{"formula": "monoclinic Sb4S3SeTe2", "sg": "Pm, no. 6", "case": "nanosheet, 1L", "xc": "LDA", "remark": "doubtful", "ionization potential (IP) [eV]": 5.4}
{"formula": "galena (PbS)", "sg": "Fm-3m", "case": "(110) surface, 12.5 Å film", "xc": "HSEsol", "ionization potential (IP) [eV]": 5.0, "observed": "PbS (Fm-3m): ionisation energy 5 eV (photoemission threshold)"}
{"formula": "tetragonal ZrTiO4", "sg": "I-4m2, no. 119", "case": "(100) face, slab thickness = 3.9 Å", "xc": "HSEsol", "ionization potential (IP) [eV]": 8.3}
{"formula": "monoclinic Mg4ZnO5", "sg": "C2/m, no. 12", "case": "(110) face, slab thickness = 11.3 Å", "xc": "PBE", "ionization potential (IP) [eV]": 5.0}
{"formula": "orthorhombic In3GaAlP5", "sg": "Imm2, no. 44", "case": "(010) face, slab thickness = 6.0 Å", "xc": "PBEsol", "ionization potential (IP) [eV]": 5.2}
{"formula": "Hg2Zn3S5", "case": "(11-20)-oriented film, thickness t ≈ 8 Å (ordered-cell indices), Se substitution at the outermost S sites", "xc": "r2SCAN+rVV10", "ionization potential (IP) [eV]": 6.0}
{"formula": "trigonal Ti3SnS8", "sg": "P-3m1, no. 164", "case": "nanosheet, 2-layer stack", "xc": "r2SCAN+rVV10", "ionization potential (IP) [eV]": 6.4}
{"formula": "tetragonal TiGeO4", "sg": "I41/a, no. 88", "case": "(001) face, slab thickness = 5.1 Å", "xc": "PBEsol", "ionization potential (IP) [eV]": 7.5}
{"formula": "trigonal InGaN2", "sg": "P3m1, no. 156", "case": "(11-20) face, slab thickness = 8.4 Å", "xc": "PBEsol", "ionization potential (IP) [eV]": 5.4}
{"formula": "orthorhombic Mg2SnS3", "sg": "Immm, no. 71", "case": "(010) face, slab thickness = 11.0 Å", "xc": "r2SCAN", "ionization potential (IP) [eV]": 4.6}
{"formula": "hexagonal Rb3Bi", "sg": "P63/mmc, no. 194", "case": "(0001) face, slab thickness = 17.4 Å", "xc": "WC", "ionization potential (IP) [eV]": 1.4}
{"formula": "ZnH2O2", "case": "nanosheet", "xc": "HSE06@PBE", "ionization potential (IP) [eV]": 5.7}